First-principles data

Au5Ag2 (31-2) in C2/c by r²SCAN => work function 4.93 eV
Cu4KAs2 in R-3m by r²SCAN => formation energy -0.23 eV per atom
HfGeSe in P4/nmm by GGA-PBEsol => density 9.98 g/cm³, energy above competing phases -77 meV/atom, states at Fermi level 0.14 per eV per atom [experimental value: density = 9.8 g/cm³ (tetragonal, X-ray density from lattice parameters)]
monoclinic LaTaO4 in P21/c by G0W0 from r²SCAN => theoretical band gap by G0W0 5.49 eV
Ca4LaO(BO3)3 in Cm by HSE => theoretical band gap 6.07 eV
SnZnCu2Te3S in Cm by HSE => theoretical band gap 0.49 eV
Y2Si3O9 in P63/mcm by r²SCAN => net magnetic moment 0.00 μB per atom
FeSc7W12O48 in P1 by r²SCAN => formation energy -2.70 eV per atom
CuAg3La20S32 in I-4 by r²SCANh => formation energy -2.29 eV per atom
BaC2O2N4·3H2O in P21/c by G0W0 from r²SCAN => theoretical band gap by G0W0 7.78 eV
CrB-type CaSi (010) by r²SCAN => surface energy 0.55 J/m²
CdZnSe2 in P-4m2, neutral Se vacancy, Se-rich by HSE => formation energy 3.05 eV
AlCoFe6 (001) in P4/mmm by r²SCAN => surface energy 2.26 J/m²
HgCsSbSe3 in Cmc21 by r²SCAN+rVV10 => net magnetic moment 0.00 μB per atom
Ba2GeSe4 in P21/m by the study of doping limits (r²SCAN, against HSE06's band edges) => n-type doping limit below the conduction-band bottom 0.51 eV
Cu3Pt2Tb (11-21) in P6/mmm by r²SCAN => work function 4.24 eV
Nb3N2 in R-3c by HSE => volume 12.2 Å³ per atom
Nb5C2 in C2/c, (31-1) surface by r²SCAN => work function 3.18 eV
tysonite-type BiF3 (10-11) by r²SCAN => surface energy 0.49 J/m²
C15 Ni2Hf (311) in Fd-3m by r²SCAN (remark: on (311), N next to Hf, H to Hf and Ni) => barrier to splitting adsorbed NH3 in r2SCAN 0.69 eV, transition-state energy for splitting NH3 in r2SCAN -0.748 eV
BaSiP2 in C2/c by r²SCAN => volume 24.8 Å³ per atom
Ti2Ge in Pnma by r²SCAN => density 5.66 g/cm³, energy above competing phases 37 meV/atom, cohesive energy 5.05 eV/atom, states at Fermi level 0.49 per eV per atom
Ru7B3 in P63mc, (10-11) surface by GGA-PBEsol => surface energy 3.11 J/m²
Al2AuTh (010) in Cmcm by the study of adsorption in HSE06+D4 (starting from r²SCAN's structures) => adsorption energy of COOH by HSE06+D4 -1.69 eV, adsorption energy of HCOO by HSE06+D4 -3.16 eV, adsorption energy of COOH less that of HCOO by HSE06+D4 1.47 eV